β-Si₃N₄, complex of a Si-on-N antisite and a Mg-on-Si substitution (Si_N–Mg_Si), on N bonded to 3 Si at 1.73 Å on average, magnetization 0 μB per cell at charge +1 and 1 μB per cell at charge 0 by DD-r2SCAN (remark: such values missed their lab check) => E_rel (q = +1, from the q = 0 geometry) 0.99 eV, Huang–Rhys factor in charge state +1, starting from the geometry of charge state 0 22, effective phonon energy ħΩ in charge state +1, along the +1/0 configuration coordinate 38 meV, E_rel (q = 0, from the q = +1 geometry) 1.04 eV, Huang–Rhys factor in charge state 0, starting from the geometry of charge state +1 23, effective phonon energy ħΩ in charge state 0, along the +1/0 configuration coordinate 40 meV
beta-Ga₂O₃, complex of a Ga vacancy and a Zr-on-Ga substitution (V_Ga–Zr_Ga), first Ga site 4-coordinate by O, mean 1.84 Å, second Ga site 4-coordinate by O, mean 1.84 Å, spin-only moments 2 μB (charge 0) and 1 μB (charge -1) by r2SCAN meta-GGA (remark: it has rearranged away from the named sites; one charge is never the lowest (negative U); from an extrapolated curve; such values missed their lab check) => E_rel (q = 0, from the q = -1 geometry) 0.98 eV, Huang–Rhys factor in charge state 0, starting from the geometry of charge state -1 25
monoclinic ZrO2 (P21/c), Pd on Zr's site, net spin 2 μB at charge +2 and 1 μB at charge +1, in a metastable form at charge +1 by DD-r2SCAN (remark: the same atoms are lower as another defect; such values missed their lab check) => E_rel (q = +2, from the q = +1 geometry) 1.03 eV, Huang–Rhys factor in charge state +2, starting from the geometry of charge state +1 29, effective phonon energy ħΩ in charge state +2, along the +2/+1 configuration coordinate 30 meV, E_rel (q = +1, from the q = +2 geometry) 0.99 eV, Huang–Rhys factor in charge state +1, starting from the geometry of charge state +2 26, effective phonon energy ħΩ in charge state +1, along the +2/+1 configuration coordinate 31 meV
cubic Y₂O₃ (Ia3̄), Ni-on-Y substitution (Ni_Y), on Y bonded to 6 O at 2.28 Å on average, magnetization 0 μB per cell at charge +1 and 1 μB per cell at charge 0 by r2SCAN meta-GGA (remark: a lower electronic state was found; such values missed their lab check) => E_rel (q = +1, from the q = 0 geometry) 1.15 eV, Huang–Rhys factor in charge state +1, starting from the geometry of charge state 0 25, effective phonon energy ħΩ in charge state +1, along the +1/0 configuration coordinate 41 meV, E_rel (q = 0, from the q = +1 geometry) 1.21 eV, Huang–Rhys factor in charge state 0, starting from the geometry of charge state +1 32, effective phonon energy ħΩ in charge state 0, along the +1/0 configuration coordinate 33 meV